{"formula": "amorphous Si73Al27 oxynitride with 19% N", "xc": "HSE06", "remark": "a learned potential made the glass", "calculated electronic band gap taking tail states into account [eV]": 4.891}
{"formula": "a-SiSrOx (Si:Sr = 72:28)", "xc": "HSE06", "remark": "a learned potential made the glass", "calculated electronic band gap taking tail states into account [eV]": 5.370}
{"formula": "a-SiScYOx (Si:Sc:Y = 65:28:7)", "xc": "r2SCAN", "remark": "a learned potential made the glass", "calculated electronic band gap taking tail states into account [eV]": 4.475}
{"formula": "a-Si-Y-O-N (cation ratio Si:Y = 73:27, N/(N+O) = 0.32)", "xc": "HSE06", "remark": "a learned potential made the glass", "calculated electronic band gap taking tail states into account [eV]": 4.567}
{"formula": "a-Si-Y-Ti-O-N (cation ratio Si:Y:Ti = 54:37:9, N/(N+O) = 0.17)", "xc": "HSE06", "remark": "a learned potential made the glass", "calculated electronic band gap taking tail states into account [eV]": 3.764}
{"formula": "amorphous silicon scandium oxide (Sc/(Si+Sc) = 0.24)", "xc": "HSE06", "remark": "a learned potential made the glass", "calculated electronic band gap taking tail states into account [eV]": 5.550}
{"formula": "a-SiSrAlOx (Si:Sr:Al = 59:35:6)", "xc": "HSE06", "remark": "a learned potential made the glass", "calculated electronic band gap taking tail states into account [eV]": 5.252}
{"formula": "a-SiYOx (Si:Y = 72:28)", "xc": "HSE06", "remark": "a learned potential made the glass", "calculated electronic band gap taking tail states into account [eV]": 5.903}